Simulation summary

With PBE+D3(BJ), we obtain for orthorhombic W2S3Te (space group Imm2) a V/N of 19.3 Å3/atom. Calculations on In3GaP4 (space group P-4m2) (+0.8% biaxial strain in the (001) plane) with GFN1-xTB (tight binding) yield a V/N of 25.4 Å3/atom. Calculations on Pb2ScTaO6 (space group P4/mmm) with r²SCAN yield a V/N of 13.5 Å3/atom. Calculations on CdZnSSe (space group Pmm2) with PET-MAD-S 1.6 (machine-learned potential) yield a V/N of 23.9 Å3/atom.